Computed values

Task: estimate the r²SCAN+rVV10 result for the reaction OH* + BuPO3H2 → O2P(OH)Bu* + H2O (BuPO3H2 = butylphosphonic acid) on methylated amorphous SiO2 with 2.8 Si-CH3/nm² and 1.4 OH/nm² (model of SiOCH) (A = 1.45 nm² per cell) (remark: this method missed its lab check on barriers; one patch of a glass that a learned potential made; the slab may have a lower form).
Answer: ΔE‡ (from the adsorbed state) 0.79 eV and E_TS − E(separated reactants) -0.51 eV